| compound | symmetry | case | theory | remark | result | experiment |
|---|---|---|---|---|---|---|
| monoclinic BiNbO4 | C2, No. 5 | fixed BiVO4 cell | HSE06+BSE | - | Eb (lowest direct exciton) 0.663 eV; optical reflectance for 589 nm light 14.22 %; n(589 nm) 2.211 | - |
| Cs2Se2O5 | P1 | - | HSE06+BSE | - | Eb (lowest direct exciton) 2.457 eV; excitation energy of the lowest-lying bright excitonic state 2.751 eV; index of refraction n at a wavelength of 589 nm accounting for electron-hole attraction 1.764 | - |
| Li5CuO4 | C2/m | -1% biaxial strain in the (100) plane | HSE06+BSE | - | Eb (lowest direct exciton) 2.183 eV | - |
| rutile-type ZrO2 | - | under biaxial strain of +2% in the (001) plane | HSE06+BSE | - | Eb (lowest direct exciton) 0.425 eV; index of refraction n at a wavelength of 589 nm accounting for electron-hole attraction 2.269 | unstrained ZrO2 (cubic, Fm-3m): refractive index = 2.15 (probably yttria-stabilised) |
| Li2GeF6 | P-31m | - | HSE06+BSE | - | Eb (lowest direct exciton) 2.840 eV; excitation energy of the lowest-lying bright excitonic state 6.578 eV; index of refraction n at a wavelength of 589 nm accounting for electron-hole attraction 1.514 | - |
| AlVO4 | Fd-3m | - | HSE06+BSE | - | Eb (lowest direct exciton) 1.406 eV; excitation energy of the lowest-lying bright excitonic state 3.528 eV; index of refraction n at a wavelength of 589 nm accounting for electron-hole attraction 2.207 | - |
| AuSbO4 | I-4 | - | HSE06+BSE | - | Eb (lowest direct exciton) 1.638 eV; excitation energy of the lowest-lying bright excitonic state 3.030 eV | - |
| orthorhombic Cs2SrI3Cl | Immm, No. 71 | - | HSE06+BSE | - | Eb (lowest direct exciton) 0.922 eV; excitation energy of the lowest-lying bright excitonic state 4.013 eV; index of refraction n at a wavelength of 589 nm accounting for electron-hole attraction 1.902 | - |
| monoclinic Cs2SiGeH6 | Pm, No. 6 | - | HSE06+BSE | - | Eb (lowest direct exciton) 0.700 eV; excitation energy of the lowest-lying bright excitonic state 2.478 eV | - |
| SrMg2Sb2O8 | R-3 | - | HSE06+BSE | - | Eb (lowest direct exciton) 0.816 eV; excitation energy of the lowest-lying bright excitonic state 3.014 eV; index of refraction n at a wavelength of 589 nm accounting for electron-hole attraction 1.985 | - |
| orthorhombic YVO4 | Cmcm, No. 63 | - | HSE06+BSE | - | Eb (lowest direct exciton) 1.452 eV; excitation energy of the lowest-lying bright excitonic state 3.653 eV; index of refraction n at a wavelength of 589 nm accounting for electron-hole attraction 2.021 | YVO4 (zircon type, I41/amd): refractive index = 1.98 (at 589 nm, synthetic) |
| monoclinic KSeO2F | P2_1/m, No. 11 | +1.6% strain along [100], no Poisson relaxation | G0W0+BSE | - | Eb (lowest direct exciton) 2.688 eV; excitation energy of the lowest-lying bright excitonic state 4.517 eV; index of refraction n at a wavelength of 589 nm accounting for electron-hole attraction 1.574 | - |
| rhombohedral CaZrO3 | R3c, No. 161 | - | HSE06+BSE | - | Eb (lowest direct exciton) 0.914 eV; excitation energy of the lowest-lying bright excitonic state 5.386 eV; index of refraction n at a wavelength of 589 nm accounting for electron-hole attraction 2.078 | CaZrO3 (orthorhombic perovskite, Pnma): refractive index = 2.06 (at 589 nm, greatest principal value) |
| cubic Ba2SrSO6 | Fm-3m, No. 225 | pressurized to 3 GPa | HSE06+BSE | - | Eb (lowest direct exciton) 0.687 eV; index of refraction n at a wavelength of 589 nm accounting for electron-hole attraction 2.043 | - |
| tetragonal BaSO4 | I4_1/amd, No. 141 | - | HSE06+BSE | - | Eb (lowest direct exciton) 1.083 eV; index of refraction n at a wavelength of 589 nm accounting for electron-hole attraction 1.710 | BaSO4 (barite, Pnma): refractive index = 1.636 |
| Ba2LaTaO6 | C2/m | - | HSE06+BSE | doubtful | Eb (lowest direct exciton) 0.774 eV; excitation energy of the lowest-lying bright excitonic state 4.714 eV; index of refraction n at a wavelength of 589 nm accounting for electron-hole attraction 2.128 | - |
| rhombohedral RbLaS2 | R3m, No. 160 | fixed CsLaS2 cell | HSE06+BSE | doubtful | Eb (lowest direct exciton) 0.692 eV; excitation energy of the lowest-lying bright excitonic state 3.179 eV; index of refraction n at a wavelength of 589 nm accounting for electron-hole attraction 2.376 | - |
| β-SeO2 | - | under biaxial strain of -1.6% in the (001) plane | G0W0+BSE | - | Eb (lowest direct exciton) 1.126 eV; excitation energy of the lowest-lying bright excitonic state 4.790 eV; index of refraction n at a wavelength of 589 nm accounting for electron-hole attraction 2.130 | unstrained SeO2 (P42/mbc): refractive index = 1.76 (at 589 nm) |
| LiMgBO3 | P-1 | - | HSE06+BSE | - | Eb (lowest direct exciton) 1.147 eV; index of refraction n at a wavelength of 589 nm accounting for electron-hole attraction 1.685 | - |
| argyrodite Li6PO5Cl | - | - | HSE06+BSE | - | Eb (lowest direct exciton) 0.989 eV; excitation energy of the lowest-lying bright excitonic state 6.203 eV; index of refraction n at a wavelength of 589 nm accounting for electron-hole attraction 1.730 | - |
| AlBiO4 | P3121 | - | HSE06+BSE | - | Eb (lowest direct exciton) 1.099 eV; excitation energy of the lowest-lying bright excitonic state 2.088 eV | - |
| orthorhombic GeO2 | C222_1, No. 20 | - | HSE06+BSE | - | Eb (lowest direct exciton) 1.192 eV; index of refraction n at a wavelength of 589 nm accounting for electron-hole attraction 1.720 | GeO2 (phase not stated): refractive index = 2.016 (at 589 nm, 6-coordinate polymorph) |
| rhombohedral Na2AgScCl6 | R-3, No. 148 | - | HSE06+BSE | - | Eb (lowest direct exciton) 1.093 eV; excitation energy of the lowest-lying bright excitonic state 3.841 eV; index of refraction n at a wavelength of 589 nm accounting for electron-hole attraction 1.977 | - |
| orthorhombic Ba2ZnO3 | Immm, No. 71 | - | HSE06+BSE | - | Eb (lowest direct exciton) 0.547 eV; index of refraction n at a wavelength of 589 nm accounting for electron-hole attraction 2.222 | - |